Q: What does r2SCAN+rVV10 give for the (100) surface of Li2Sr2Nb3O10 (space group I4/mmm)?
A: The work function φ is 2.4 eV.

Task: estimate the r2SCAN meta-GGA result for the (116) surface of Pd5Au2Sb (space group I4/mmm).
Answer: work function φ 4.9 eV

Q: What does r2SCAN meta-GGA give for the Zr$_{2}$Co$_{2}$Zn(111) surface (space group P4/mbm, #127)?
A: The work function φ is 3.9 eV.

Q: What does r2SCAN meta-GGA give for the (211) surface of Pd3Ag2S (space group P4132)?
A: The work function φ is 4.7 eV.

Q: What does r2SCAN+rVV10 give for the Hf$_{8}$ON$_{2}$(100) surface (space group C2/m, #12)?
A: The work function φ is 3.6 eV.

Q: What does r2SCAN+rVV10 give for the (211) surface of Zr5TaSi4 (space group P4/m)?
A: The work function φ is 3.9 eV.

Task: estimate the r2SCAN+rVV10 result for the La$_{5}$IrPb$_{2}$(010) surface (space group Pbam, #55).
Answer: work function φ 2.9 eV

Task: estimate the r2SCAN meta-GGA result for the Y$_{6}$Co$_{2}$Hg(100) surface (space group Immm, #71).
Answer: work function φ 2.9 eV

Task: estimate the r2SCAN+rVV10 result for the Sm$_{2}$BiO$_{2}$(101) surface (space group I4/mmm, #139).
Answer: work function φ 4.0 eV

Q: What does r2SCAN meta-GGA give for the (111) surface of Ti3Pd (space group Pm-3n)?
A: The work function φ is 3.5 eV.

Task: estimate the r2SCAN meta-GGA result for the (103) surface of BaCu2In5 (space group Immm).
Answer: work function φ 3.8 eV

Task: estimate the r2SCAN meta-GGA result for the Ta$_{5}$Mo$_{4}$Fe(110) surface (space group P4/mmm, #123).
Answer: work function φ 4.7 eV

Task: estimate the r2SCAN meta-GGA result for the CsCl-type HfRu(211) surface.
Answer: work function φ 3.5 eV

Q: What does r2SCAN+rVV10 give for the (010) surface of CaAg2Bi2 (space group Cmcm)?
A: The work function φ is 4.2 eV.

Q: What does r2SCAN meta-GGA give for the Y$_{2}$AgS(10-11) surface (space group R-3m, #166)?
A: The work function φ is 3.0 eV.

Task: estimate the r2SCAN meta-GGA result for the (10-13) surface of LaAl2Si2 (space group P-3m1).
Answer: work function φ 4.1 eV

Q: What does r2SCAN meta-GGA give for the ZrNiIr(21-30) surface (space group P6$_{3}$/mmc, #194) (NSP calculation)?
A: The work function φ is 3.9 eV.

Task: estimate the r2SCAN meta-GGA result for the Cr$_{4}$Re(321) surface (space group I4/m, #87).
Answer: work function φ 3.9 eV

Task: estimate the r2SCAN meta-GGA result for the Hf$_{4}$Ru$_{5}$In(110) surface (space group P4/mmm, #123).
Answer: work function φ 4.4 eV

Task: estimate the r2SCAN meta-GGA result for the Sr$_{5}$LaO$_{6}$(10-1) surface (space group C2/m, #12).
Answer: work function φ 3.0 eV

Task: estimate the r2SCAN meta-GGA result for the NbGe(110) surface (space group Immm, #71).
Answer: work function φ 4.7 eV

Q: What does r2SCAN meta-GGA give for the (001) surface of Zr5Se (space group C2/m)?
A: The work function φ is 3.8 eV.

Task: estimate the r2SCAN meta-GGA result for the Ti$_{5}$Si$_{4}$(302) surface (space group P4$_{1}$2$_{1}$2, #92).
Answer: work function φ 4.4 eV

Q: What does r2SCAN+rVV10 give for the (0001) surface of GaAlO2 (space group R-3m)?
A: The work function φ is 4.2 eV.

Task: estimate the r2SCAN meta-GGA result for the (001) surface of Co2Ni3 (space group I4/mmm).
Answer: work function φ 4.6 eV

Task: estimate the r2SCAN meta-GGA result for the Ti$_{4}$InN(100) surface (space group Cmcm, #63).
Answer: work function φ 3.9 eV

Task: estimate the r2SCAN meta-GGA result for the (151) surface of Nb5Ga13 (space group Cmmm).
Answer: work function φ 4.3 eV

Task: estimate the r2SCAN+rVV10 result for the (001) surface of YZrSb (space group I4/mmm).
Answer: work function φ 2.5 eV

Q: What does r2SCAN meta-GGA give for the Y$_{3}$Cu$_{11}$(031) surface (space group Immm, #71)?
A: The work function φ is 3.6 eV.

Task: estimate the r2SCAN meta-GGA result for the (303̄1) PrPd₃Zn₂ surface (space group #191).
Answer: work function φ 3.9 eV

Q: What does DFT (PBEsol) give for the Ti$_{4}$C$_{3}$(20-1) surface (space group C2/m, #12)?
A: The work function φ is 4.2 eV.

Task: estimate the r2SCAN+rVV10 result for the Cr3Si-type Ti$_{3}$Pt(321) surface.
Answer: work function φ 3.7 eV